First-principles data

| compound | space group | case | theory | remark | result | experiment |
|---|---|---|---|---|---|---|
| orthorhombic tridymite (SiO2) | #20 | +1.5% uniaxial strain along [010] | GGA-PBEsol | - | static dielectric constant 4.0 | unstrained SiO2 (amorphous, fused quartz): static permittivity = 3.9 (at 1 MHz) |
| Ba2Sb2O5 | #14 | -1% biaxial strain in the (001) plane | r2SCAN meta-GGA | - | lattice parameter a 7.138 angstrom; lattice parameter b 7.500 angstrom; c 5.962 angstrom; theoretical density 6.258 g/cm^3; average nearest-neighbour interatomic distance 2.116 angstrom; shortest Sb nearest-neighbour distance 1.949 angstrom | - |
| Sr2ZrRuO6 | #123 | at 2 GPa | RPBE | doubtful | magnetic moment per atom 0.20 μ_B/atom | - |
| MnFeNi2 | #123 | - | RPBE | - | average volume per atom 11.9 A^3/atom | - |
| IrTe2 | #205 | +3% uniaxial strain along [111] | GGA-PBE | - | electronic density of states near the Fermi level (within about 0.4 eV) 0.670 states/eV per atom; elastic strain energy 7.751 meV per atom; tension-positive uniaxial stress 3.552 GPa | - |
| ZrNb2CN2 | P3m1 | - | PET-OMAD-S (machine-learned potential) | - | ΔEf -1.21 eV per atom | - |
| corundum-type Mg4Ta2O9 | #165 | -1.5% biaxial strain in the (11-20) plane | r2SCAN meta-GGA | - | (11-20) out-of-plane strain 1.069 % | - |
| BiSbSe4 | #63 | - | HSE06 hybrid DFT | - | computed smallest direct gap 1.067 eV | - |
| HfZrN | Cmmm | -2% uniaxial strain along [010] | vdW-DF-cx | - | average volume per atom 15.4 A^3/atom | - |
| Nb3CN | R3m | - | PET-OMAD-S (machine-learned potential) | - | ΔEf -0.83 eV per atom | - |
| Al4Se3S | #156 | - | GW (G0W0 from PBEsol) | - | computed bandgap energy 2.01 eV | - |
| Pb2ZrSnO6 | #123 | at 4 GPa | GGA-PBEsol | - | CBM effective mass 0.27 m₀ | - |
| TiHfCN | #123 | +1% biaxial strain in the (001) plane | GGA-PBE | - | electronic density of states near the Fermi level (within about 0.2 eV) 0.296 states/eV per atom; average Fermi velocity 6.628 10⁵ m/s; elastic strain energy 4.158 meV per atom; average in-plane stress (tensile positive) 6.025 GPa | - |
| MgZnSn4O10 | Amm2 | - | GGA-PBEsol | - | ΔEf -1.81 eV per atom | - |
| rhombohedral BiFeO3 | R3c | -3% uniaxial strain along [1-100] | GGA-PBEsol | - | magnetic moment per atom 0.00 μ_B/atom | BiFeO3 (perovskite): saturation moment per atom = 0.01 μB (in a saturating field, 5 K, weak ferromagnetism of canted antiferromagnet, epitaxial film, SQUID magnetometry) |
| TiNbC2 | #123 | - | PW91 | - | ΔEf -0.81 eV per atom | - |
| Pb3Cd3S2Se4 | #99 | +0.8% biaxial strain in the (110) plane | r2SCAN meta-GGA | - | average volume per atom 26.0 A^3/atom | - |
| Mg3CdZn4O8 | Pm | - | SevenNet-0+D3(BJ) (machine-learned potential) | without LO-TO splitting | ω_max(Γ) 588 cm⁻¹ | - |
| MgHgTe2 | #227 | - | r2SCAN meta-GGA | - | computed bandgap energy 0.00 eV | - |
| Mo3Co | P4/mmm | - | GGA-PBE | - | average volume per atom 14.6 A^3/atom | - |
| CdSnO2 | #99 | - | PBE+D3(BJ) | - | computed smallest direct gap 1.045 eV | - |
| AuInS2 | - | sheet | HSE06 hybrid DFT | - | computed bandgap energy 0.00 eV | - |
| YInGa4N6 | #8 | +2.4% biaxial strain in the (010) plane | PET-MAD-S 1.6+D3(BJ) (machine-learned potential) | - | average volume per atom 13.2 A^3/atom | - |
| Ca3Ag8 | #229 | - | MACE-MPA-0 (machine-learned potential) | - | average volume per atom 23.2 A^3/atom | - |